formula & space group & method & heat of formation [eV per atom] \\
\hline
wurtzite SiGe & P63mc & r2SCAN & 0.0 \\